First-principles data

formula; space group; method; density of states within about 0.4 eV of the Fermi energy [states/eV per atom]
Ru5Rh; Pmm2; optB88-vdW; 0.941
IrNi₃GeSi₃; Pm; optB88-vdW; 0.287